Computed values

| formula | symmetry | case | method | remark | result |
|---|---|---|---|---|---|
| α-CaF2 | - | F self-interstitial (F_i), spin state with total moment 0 μB for defect charge +1 and 1 μB for defect charge 0 | DD-r²SCAN | the spin is unsure; may be a broken-symmetry spin state; from an extrapolated curve; such values missed their lab check | reorganization energy in charge state +1, from the optimized geometry of charge state 0 2.71 eV |
| hydrogen interstitial (H_i) in amorphous In-Sn oxide with In:Sn = 9:1 | - | N = 153 atoms, sample 4 | HISS + transition-state theory with r²SCAN prefactors | a learned potential made the glass; the activation energy is too high, to judge by measurements on In-Ga-Zn oxides | Arrhenius Ea of defect diffusivity D, charge +1, 100–400 °C 1.12 eV; log10 of the diffusion pre-exponential factor D0 in cm²/s, charge state +1, 100 to 400 °C -1.3 |
| Al7BN8 | Cm | Pb on B's site, an ordered alloy | G₀W₀@r²SCAN + r²SCAN relaxation energies | spin-orbit coupling matters here, and is left out; a charge may not be stable; the host's gap may be too narrow; not converged with the cell's size; not checked against measurements | (+/0) CTL above the VBM 3.07 eV; (0/−) CTL above the VBM 3.15 eV |
| reaction cyclo[CCCHCHCH]* → CCHCHCHC* on Al/Cu-terminated θ-CuAl2(101) | - | - | harmonic transition-state theory on rev-vdW-DF2 | this method missed its lab check on barriers | log10 kf(200 °C) in s⁻¹ -2.6; log10 kf(300 °C) in s⁻¹ 0.3; log10 kf(400 °C) in s⁻¹ 2.3; log10 of the reverse rate constant in s⁻¹ at 300 °C 6.9 |
| luzonite Ga3AlAs4 | P-43m | Ru on Ga's site, an ordered alloy | DD-RSH-CAM | less sure for a partly filled d or f shell | (+/0) CTL above the VBM 0.71 eV; (+/0) CTL below the CBM 1.18 eV; (0/−) CTL above the VBM 1.11 eV; (0/−) CTL below the CBM 0.78 eV; (−/2−) CTL above the VBM 1.55 eV; (−/2−) CTL below the CBM 0.35 eV |
| zinc-blende CdTe | F-43m | As on Te's site next to As on Te's site, charge +2 | r2SCAN meta-GGA | such values missed their lab check, which had only other elements | ΔEB(Te 3d) w.r.t. perfect bulk (initial-state approx., 1 atom, 4.2 Å from defect center) 0.15 eV; ΔEB(Te 3d) w.r.t. perfect bulk (initial-state approx., 1 atom, 4.4 Å from defect center) 0.52 eV; ΔEB(Cd 3d) w.r.t. perfect bulk (initial-state approx., 1 atom, 4.8 Å from defect center) 0.32 eV; ΔEB(Te 3d) w.r.t. perfect bulk (initial-state approx., 1 atom, 5.1 Å from defect center) 0.46 eV; ΔEB(Te 3d) w.r.t. perfect bulk (initial-state approx., 1 atom, 5.3 Å from defect center) 0.52 eV; ΔEB(Cd 3d) w.r.t. perfect bulk (initial-state approx., 1 atom, 5.7 Å from defect center) 0.79 eV |
| InPd2 | Pnma | (010)-oriented single crystal, current direction [100], completely diffuse boundary scattering at the surfaces | r²SCAN + a Boltzmann size-effect model | not checked against measurements; its bulk resistivity comes from a calculation that missed its lab check | 295 K resistivity of a 5 nm-thick film 48.3 μΩ·cm; 295 K resistivity of a 10 nm-thick film 36.0 μΩ·cm; 295 K resistivity of a 20 nm-thick film 29.3 μΩ·cm |
| gallium zinc oxide (amorphous, 2 Ga per 1 Zn) | - | O atom (bonded to 3 Ga and 1 Zn; 3.70 Å from the defect) at an O vacancy (charge 0; the missing O was bonded to 2 Ga and 1 Zn; nearest metals Zn at 1.5 Å, Ga at 1.6 Å, Ga at 1.8 Å, Ga at 3.1 Å and Ga at 3.3 Å) | HSE06 on r²SCAN geometries | such values missed their lab check; a learned potential made the glass | ¹⁷O quadrupolar coupling constant C_Q 2.32 MHz |
| Ir(CO)2(ads) → Ir(CO)(ads) + CO(ads) on Ir(100) | - | - | r²SCAN+rVV10//rev-vdW-DF2 | the same calculation in rev-vdW-DF2 missed its lab check; DFT didn't follow the whole path | forward activation barrier from the adsorbed reactant 0.09 eV |
| equilibrium [Ce(H2O)8]³⁺ + C6H6NO6³⁻ ⇌ [Ce(C6H6NO6)(H2O)5] + 3 H2O in aqueous solution | - | ligand, in any protonation state: nitrilotriacetate | LC-ωPBE-D3(BJ)/SMD//B3LYP-D4 with no outer waters | the same calculation in ωB97M-V/SMD missed its lab check; the method's mean absolute error on like measurements is 10.4 log units | log10 of the association constant at 25 °C 29.9 |
| WOCl4* + Si* → WOCl3* + SiCl* at the Si-terminated (112) facet of tetragonal WSi2 with 14.5 Si per nm² already preadsorbed | - | slab cell with a surface area of 1.24 nm² | r²SCAN+rVV10//rev-vdW-DF2 | the same calculation in rev-vdW-DF2 missed its lab check on clean surfaces' barriers; the surface itself rearranges; the search may have missed a lower arrangement of the layer; the clean surface was searched harder than the layer; only an estimate, as no saddle converged | TS energy shift, covered minus clean surface, gas-referenced 0.92 eV |
| In2O3 glass | - | reaction In-O + H2S → In-SH + H-O of one molecule with one In-O bond, single reaction site picked for a low TS: breaking bond 2.12 Å, first shell of attacked In 6 O, first shell of leaving O 3 In, angles to the bond at leaving atom 93° and 102° | PBE0-D3(BJ) on r²SCAN+rVV10 geometries | the same calculation in r2SCAN+rVV10 missed its lab check on reaction energies; a learned potential made the glass; other bonds change too; the search is unsure in glasses with a metal; the molecule falls apart with no barrier | reaction energy relative to the gas-phase molecule and the pristine glass (negative = exothermic) 0.66 eV |
| adsorbate-free RuAl(110) | - | ordered monolayer of the thiol C6H6S (R-SH → RS* + ½ H2, R = phenyl), areal density 3.19 nm⁻², 2-molecule supercell | optB88-vdW on rev-vdW-DF2 geometries | not checked against measurements; r2SCAN+rVV10's magnetism here may be an artefact; a ring has leant over, and binds through its carbons | grafting energy per molecule from the vapour onto the ungrafted surface (favourable when negative) -2.64 eV |
| Si vacancy near the pseudomorphic Si0.5Ge0.5/Si(001) interface | - | site with 4 bonded Si neighbours, 2.0 Å into Si from interface 1 | TASK | one site in one model; one charge is only metastable; a nearby site is lower; a lower state of another sort isn't counted; the same calculation in HSE06 missed its lab check | defect transition level (+2/+1) above EV of Si0.5Ge0.5 -0.49 eV; defect transition level (+2/0) above EV of Si0.5Ge0.5 -0.50 eV; defect transition level (+1/0) above EV of Si0.5Ge0.5 -0.50 eV |
| dissociation of adsorbed MoO2Br into MoOBr* and O* on Si-terminated Mo5Si3(110) | - | - | RPBE//rev-vdW-DF2 | this method puts whole depositions too far uphill | surface reaction energy ΔE, each adsorbate in its own cell -0.35 eV |
| dissociation of adsorbed Al(CH2CHCH2)I2 into Al(CH2CHCH2)I* and I* on Al-terminated NiAl(100) | - | - | harmonic transition-state theory on r²SCAN+rVV10//rev-vdW-DF2 | the same calculation in rev-vdW-DF2 missed its lab check on barriers | log10 kf(200 °C) in s⁻¹ 11.6; log10 kf(300 °C) in s⁻¹ 11.8; log10 kf(400 °C) in s⁻¹ 11.9; log10 of the reverse reaction rate per site in s⁻¹ at unit coverages and 300 °C 10.6; log10 of the reactive uptake coefficient per gas-surface collision at T = 300 °C 0.0 |
| adsorbate-free MgO(100) | - | ordered monolayer of the alcohol C8H18O (R-OH → RO* + H*, R = octyl, H* on a surface anion), areal density 4.55 nm⁻², 2-molecule supercell | optB88-vdW on rev-vdW-DF2 geometries | not checked against measurements; protons moved, so the layer isn't quite the equation's product | grafting energy per molecule from the vapour onto the ungrafted surface (favourable when negative) -1.70 eV |
| WN | Pm-3m | Br trapped at a vacancy of N, Br next to 4 W and 8 N | r2SCAN meta-GGA | not checked against measurements; the lowest interstitial has a host atom off its site, which may take a high barrier to reach; in the undisturbed crystal it would dissolve less, bind to vacancies much more strongly and perhaps move faster; the small cell strains the interstitial, raising its energy; the small cell strains the trapped impurity, raising its energy | Eb of interstitial Br to the vacancy (no ZPE, Eb > 0 for attraction) 2.96 eV; E_bind(Br_i–vacancy) incl. ZPE (attraction positive) 2.95 eV |
| Al3Sc | Pm-3m | isolated [100] wire in vacuum, 2.53 nm in diameter,, 120 atoms per unit cell, composition Al90Sc30 | r2SCAN meta-GGA | this method missed its lab check on elements' work functions | Φ 3.88 eV |
| H/Si(100)-(2×1) (1 ML, one H per dimer atom) | - | surface Si atom (bonded to 3 Si, and to C of the adsorbate; level with the adsorbate-free surface's top heavy atom) beside the adsorbed product of the step Si-H* + CoCp2 → Si-C5H5* + CoH(C5H5), areal coverage of 0.85 per square nanometer | r²SCAN ΔSCF on r²SCAN+rVV10 geometries | the product may have lower forms | Si 2p3/2 binding energy (referenced to the vacuum level of the adsorbate-free surface, calibrated to one measured line) 104.25 eV; silicon 2p3/2 core-electron binding energy shift (ΔCEBE) from the same level in the substrate 0.40 eV; ΔBE_initial(Si 2p3/2) vs. substrate peak 0.25 eV; core-hole screening contribution to the Si 2p3/2 BE shift relative to the substrate signal 0.15 eV |
| gaseous Cu(OH)(dmap) | - | name: (1-dimethylamino-2-propoxo)(hydroxo)copper | binary-encounter-Bethe (BEB) theory on G0W0 levels//ωB97X-D3(BJ) | not checked against measurements | electron-impact ionisation rate coefficient for Maxwellian electrons at kT = 2 eV 4.8e-16 m³/s; electron-impact ionisation rate coefficient for Maxwellian electrons at kT = 3 eV 3.8e-15 m³/s; electron-impact ionisation rate coefficient for Maxwellian electrons at kT = 5 eV 2.5e-14 m³/s; electron-impact ionisation rate coefficient for Maxwellian electrons at kT = 10 eV 1.4e-13 m³/s |
| AlN:C (P6₃mc) with [C] = 6.7×10²⁰ cm⁻³ (1.39% of Al sites) | - | neutral dopant array, unrelaxed cell (undoped r2SCAN lattice), site symmetry m, SOC off | r2SCAN meta-GGA | not checked against measurements; another form is close in energy, and other methods may prefer it | mean energy of the minority-spin C p level in the conduction band (above the valence band edge) 4.86 eV; bottom of the minority-spin C p level in the conduction band (above the valence band edge) 4.78 eV; top of the minority-spin C p level in the conduction band (above the valence band edge) 4.90 eV; filling of the minority-spin C p level in the conduction band 0.0 %; share on C of the minority-spin C p level in the conduction band 45 % |
| zinc-blende GeSi | - | Sn–H complex (Sn_Ge–H_i), an ordered alloy, charge 0, spin 1/2, about C3v symmetry, nucleus: H with 1 Si at 1.56 Å, part of the defect, 4.41 Å from the atom with the most spin | PBEsol on HSE06 geometries | this charge is never the stable one; sensitive to the k-mesh | spin-up minus spin-down electron count in the atom's Voronoi cell 0.022 electrons |
| rhombohedral LaAlO3 | R-3c | Zr on La's site, with the pure elements as reservoirs | rev-vdW-DF2 with HSE06 band edges | not checked against measurements | energy of defect formation with the Fermi level at the gap centre 1.68 eV; stable charge state q at midgap EF 1 e |